Simulation summary

| Compound | Space group | Case | Method | Remark | Result |
|---|---|---|---|---|---|
| zincblende ZnO with 41.7% Be cation substitution | - | cell and ions relaxed to zero stress, single Zn28Be20O48 SQS cell | LDA | not checked against measurements | unit-cell edge length a 4.180 Å |
| pristine Mo(110) | - | ordered monolayer of the phosphonic acid C10H6F17O3P (R-PO(OH)2 → RPO3H* + ½ H2, R = 1H,1H,2H,2H-perfluorodecyl), packing density 2.38 molecules/nm², 1 per supercell | optB88-vdW on rev-vdW-DF2 geometries | this kind of calculation missed its lab check; such changes were mostly too negative; noisy by about 0.05 eV | WF shift vs. uncoated substrate -0.76 eV |
| TlHg | Pm-3m, no. 221 | r²SCAN geometry | r2SCAN+SOC + Boltzmann transport with a constant relaxation time | the same calculation in r2SCAN missed its lab check on Hall coefficients for a constant mean free path | normal Hall coefficient at 295 K (low field, negative for n-type conduction) -2.24 ×10⁻¹⁰ m³/C |
| elemental silicon (Si) | - | Fe in an interstitial position next to H in an interstitial position (Fe_i–H_i), charge 0, spin 3/2, about Cs symmetry, nucleus: Si with 4 Si at 2.34 to 2.35 Å, 4.83 Å from the atom with the most spin | DD-PBE0 on HSE06 geometries | the isotropic part lacks core polarization | isotropic ²⁹Si hyperfine parameter A_iso -11.1 MHz; ²⁹Si dipolar hyperfine coupling T (A∥ = a_iso + 2T) -1.87 MHz |
| β-Si3N4(0001) with 6.0 NH2 and 6.0 NH per nm² | - | band of the C-H stretch of CH3 bonded to N (the 2nd highest in wavenumber of 4 such; one mode per cell) at the reacting site after the step N-H* + Hf(NEtMe)4 → N-Hf(NEtMe)3* + HNEtMe, 1.5 nm² cell | r2SCAN+rVV10 | not checked against measurements; the product may have lower forms | IR intensity per cell with the field normal to the surface 2.1 km/mol |
| aqueous cleavage of the Si-N bond of SiCl(OH)2-NHSiH3 (a cluster model of nitride with leftover Cl) by acid hydrolysis with H3O⁺ | - | associative pathway, 3 additional explicit waters, etchant concentration 1 mol/L | ωB97M-V/SMD//B3LYP-D4 | this method missed its lab check | Gibbs energy ΔG of the post-reactive complex relative to the reactants at infinite separation (25 °C) -26.0 kJ/mol |
| amorphous TiSi2 | - | melt-quenched, atoms at rest | PBEsol + Kubo-Greenwood | the same calculation in r2SCAN missed its lab check on glasses; such Si-rich glasses come out far too low; a learned potential made the glass | residual dc resistivity 174 micro-ohm cm |
| zinc-blende SiGe | - | H in an interstitial position next to O in an interstitial position (H_i–O_i), an ordered alloy, charge 0, spin 1/2, about Cs symmetry, nucleus: Ge with 3 Si at 2.38 to 2.39 Å and 1 O at 2.60 Å, with the most spin | DD-PBE0 on HSE06 geometries | this charge is never the stable one; the isotropic part lacks core polarization | ⁷³Ge Fermi contact hyperfine interaction -96.4 MHz; ⁷³Ge anisotropic hf coupling A_aniso (A∥ = A_iso + 2A_aniso) -20.2 MHz |